{"formula": "Hf2Nb2WC5", "sg": "R3m", "case": "-0.8% biaxial strain in the (0001) plane", "xc": "TM", "average DOS within approximately ±0.2 eV of the Fermi level [states/eV per atom]": 0.269}